DFT-PBEsol run on HfNbSi4C6 (Cm) finished: lowest zone-center optical phonon frequency (negative if imaginary) = 111.9 1/cm
DFT (r2SCAN) run on 2H-AlCuO2 (P6_3/mmc), under an applied pressure of 12 GPa finished: lowest zone-center optical phonon frequency (negative if imaginary) = 68.07 1/cm, average lattice thermal conductivity at room temperature = 94.11 W m-1 K-1, κ_lat ⊥ c at room temperature = 90.59 W m-1 K-1, κL,c(300 K) = 101.1 W m-1 K-1, directionally averaged lattice thermal conductivity at room temperature without isotope scattering = 95.86 W m-1 K-1 [expt.: AlCuO2 (delafossite, R-3m) at ambient pressure: thermal conductivity 3.5 W/(m K) (298 K, bulk material), thermal conductivity 3.5 W/(m K) (298 K)]
MACE-MPA-0 (machine-learned potential) run on rubidium sodium silver oxide RbNa2AgO2 (Pnnm), cell parameters taken from RbNa2AuO2 finished: lowest zone-center optical phonon frequency (negative if imaginary) = 41.08 1/cm
DFT-PBEsol run on delafossite InAgO2, [11-20] axis strained uniaxially by -1% finished: lowest zone-center optical phonon frequency (negative if imaginary) = 83.15 1/cm
DFT-PBEsol run on ordered ZnIn1.5Al0.5O4 (R-3m) finished: lowest zone-center optical phonon frequency (negative if imaginary) = 77.03 1/cm, relative permittivity εr (electronic contribution, averaged over directions) = 4.452, average lattice thermal conductivity at room temperature = 12.29 W m-1 K-1, κ_lat ⊥ c at room temperature = 11.92 W m-1 K-1, κL,c(300 K) = 13.04 W m-1 K-1, directionally averaged lattice thermal conductivity at room temperature without isotope scattering = 12.38 W m-1 K-1
DFT-PBEsol run on Pt4Pd6LiAg (I4/mmm) finished: lowest zone-center optical phonon frequency (negative if imaginary) = 57.20 1/cm
PET-MAD-S 1.6+D3(BJ) (machine-learned potential) run on HgCuAgGeSe4 (I-4) finished: lowest zone-center optical phonon frequency (negative if imaginary) = 19.34 1/cm
PET-MAD-S 1.6 (machine-learned potential) run on ordered Sc0.25Ga0.25Al0.5N (Pm) finished: lowest zone-center optical phonon frequency (negative if imaginary) = 169.0 1/cm
hybrid DFT (HSE06) run on Mg4Bi2O (I4/mmm) finished: lowest zone-center optical phonon frequency (negative if imaginary) = 64.99 1/cm
PET-OMat-S (machine-learned potential) run on Ni2CuGa intermetallic (P4/mmm) finished: lowest zone-center optical phonon frequency (negative if imaginary) = 150.3 1/cm
DFT-PBEsol run on IrCoRu2Mo2Si6 (Fmm2), strained +3.6% in shear between [010] and [001] finished: lowest zone-center optical phonon frequency (negative if imaginary) = 117.6 1/cm
hybrid DFT (HSE06) run on D022 Ni3Ta (I4/mmm), biaxially strained by -3.6% in the (001) plane, cell otherwise fixed finished: lowest zone-center optical phonon frequency (negative if imaginary) = 173.8 1/cm